| compound | space group | case | functional | remark | result |
|---|---|---|---|---|---|
| the gas-phase reaction W(OiPr)6 → WH(OiPr)5 + Me2CO | - | - | ωB97M(2)//PBE0-D3(BJ) | not checked against measurements | ΔH‡_298K for a single step 216.4 kJ/mol |
| monoclinic (P21/c) Hf0.5Zr0.5O2 with S on 3.12% of the anion sites | - | no applied stress, one SQS realization with cell contents Hf16Zr16O62S2 | DFT-r2SCAN | - | average clamped static dielectric constant 20.2; lowest eigenvalue of the clamped static dielectric tensor 16.6; intermediate principal component of the static permittivity tensor (clamped) 21.1; maximum principal value of the clamped static dielectric tensor (constant strain) 22.8 |
| one oxygen atom incorporated on the titanium sublattice of Ti5Si3 at 3.8 Å below the Si/Ti-terminated (0001) face | - | off-site relaxation of O | BEEF-vdW on rescaled rev-vdW-DF2 geometries | the same calculation in rev-vdW-DF2 missed its lab check on pure metals | incorporation energy of O in place of Ti (vs. gaseous H2O less H2 for O, crystalline Ti for the removed atom) 2.81 eV |
| uncovered (0001) face of ruthenium | - | Cl atom (bonded to Si, and to Ru of the surface; one of 2 alike) of intact adsorbed Si2Cl6, surface concentration Γ = 0.99 nm⁻² | r²SCAN+rVV10 | at best metastable, as a reacted form is lower | d(Cl–Si) 2.07 Å; length of the Cl-Ru bond to the substrate 2.61 Å; height z (z = 0 at the top heavy atom of the adsorbate-free surface) 2.6 Å |
| AuAl2 | Fm-3m | interstitial Al, in an open site, not as a dumbbell, lowest such form found | DFT-r2SCAN | - | Ω_rel (supercell size: 96 sites) 7.1 Å³; Bader charge of the Al interstitial 1.00 e |
| initially bare monoclinic HfO2(-111), after adsorbing 1.5 HF per nm² | - | reaction HF(g) → HF(surface, split or whole), 1.31 nm² cell | r²SCAN+rVV10 | not checked against measurements | mean ΔE_rxn from zero up to this coverage -2.22 eV; ΔEr averaged over the coverage interval starting at 0.8 nm⁻² and ending at this coverage -2.20 eV |
| loss of one Cl atom from adsorbed Nb(CH3)Cl to the surface, forming Nb(CH3)* and Cl*, on Si-terminated NbSi2(10-12) | - | - | rev-vdW-DF2 | this method puts whole depositions too far uphill | reaction energy with each species adsorbed separately 0.30 eV |
| amorphous Si2N2O at surface coverages of 1.7 nm⁻² for NH2, 3.4 nm⁻² for OH and 3.4 nm⁻² for NH | - | band of the Si-O stretch of OH bonded to Si (the lower in wavenumber of 2 such; 2 modes per cell), 1.2 nm² supercell | r²SCAN+rVV10 | such values missed their lab check in r2SCAN+rVV10; one small patch, and a learned potential made the glass | min. harmonic freq. in the band 861 cm⁻¹; highest harmonic frequency in the band 890 cm⁻¹; harmonic vibrational wavenumber for light polarised along the surface normal 863 cm⁻¹; harmonic vibrational wavenumber for polarisation in the surface plane 888 cm⁻¹ |
| bare (-111) surface of the monoclinic polymorph of ZrO2 | - | ordered monolayer of the phosphonic acid C18H39O3P (R-PO(OH)2 → RPO3H* + H*, R = octadecyl, H* on a surface anion), packing density 4.51 molecules/nm², 2 per supercell | rev-vdW-DF2 | a proton has passed between the heads, so the equation gives their average form | number of gauche dihedrals in the tail chains 0 per cell; average number of bonds to the surface 1.5 per molecule; avg. bond length, adsorbate O to substrate Zr 2.18 Å |
| CN-covered Si-terminated NiSi2(111) | - | 1.15 nm² surface supercell | RPBE//rev-vdW-DF2 | not checked against measurements; the surface itself rearranges; at best metastable in rev-vdW-DF2; lies above a mixture of thinner and denser layers in rev-vdW-DF2 | average formation energy ΔE_form per adsorbed species at 9.5 adsorbates/nm², with gaseous CH4, NH3 and H2 as references 3.37 eV |
| c-BN | - | Ni_{i}, defect charge +2, spin moment 2 μB, phonon-electron scattering not included | HSE06 (partly with r²SCAN force constants) + T-matrix and Boltzmann transport | the same calculation in r2SCAN missed its lab check on dopants that give free carriers; the defect's scattering is probably a little low; leaves out scattering by the defect's spin or reorientation; rough, as it's largely extrapolated to long waves | lattice thermal conductivity at 300 K for a defect concentration of 1 × 10²¹ cm⁻³ 82.8 W/(m K) |
| gas-phase cleavage of the parent ion TaO(OH)⁺ into the fragment ion Ta(OH)⁺ and atomic O | - | - | ωB97M-V//ωB97X-D3(BJ) | not checked against measurements; a ground state's spin is unsure | 0 K dissociation energy 7.29 eV |
| a-SiO2 (4.1 OH/nm²) | - | reaction O-H* + TaCl5 → O-TaCl4* + HCl at a full inhibitor layer of (dimethylamino)trimethylsilane (bound by SiMe3(NMe2) + H* → SiC3H9* + C2H7N; 2.8 per nm²), less one molecule per cell,, in-plane cell area 1.45 nm², pressure of the gas 10 Pa | transition-state theory on rev-vdW-DF2//r²SCAN+rVV10 | not checked against measurements; one patch of a glass that a learned potential made; the slab has a lower form; with estimated vibrations | Arrhenius activation energy of the reaction from the adsorbed state at 400 °C 0.80 eV; log10 of the rate constant from the adsorbed state in s⁻¹ at 400 °C 7.2; log10 kr (reverse reaction, kr in s⁻¹) at 400 °C 8.8; kB T² d ln k_des/dT for the gaseous product at 400 °C 0.22 eV; log10 k_des (k_des in s⁻¹) for the gaseous product at 400 °C 12.5; log10 of the reactive sticking probability at 400 °C -5.7 |
| amorphous In-Ga-Zn oxide (In:Ga:Zn = 10:1:1) | - | O atom (neighbours Ga at 1.87 Å (which has 5 O), In at 2.09 Å (6 O), In at 2.19 Å (5 O)), defect-free, quenched sample 3, 1 eV broadening, energy scale calibrated to ZnO's measured peak | r²SCAN with a full core hole | not checked against measurements; a learned potential made the glass | σ_peak (O K-edge absorption, 1st of 2 peaks) 0.92 Mb; O K-edge absorption cross section at the 2nd of 2 peaks 0.67 Mb |
| bromellite (BeO) | - | Ge_{Be}, μi = μi(pure element) for every species | rev-vdW-DF2 with HSE06 band edges | not checked against measurements | energy of defect formation with the Fermi level at the gap centre 7.99 eV; favored charge state for the Fermi level at the gap center 0.00 e |
| amorphous ZrSiO4 | - | reaction Zr-O + H2O → Zr-OH + H-O of one molecule with one Zr-O bond, at one 2.09 Å bond picked for a low transition state, with the attacked Zr bonded to 5 O, and the leaving O to 3 Zr at angles of 98° and 149° to the bond, with the molecule beside it, before it reacts | r²SCAN+rVV10 | a learned potential made the glass; other bonds change too | Zr–O distance (attacked atom to leaving atom) 2.14 Å; distance from the molecule-derived O to the attacked Zr site 2.54 Å; O(molecule)–H(transferred) distance 0.98 Å; distance d(O–H) between the leaving and transferred atoms 2.47 Å |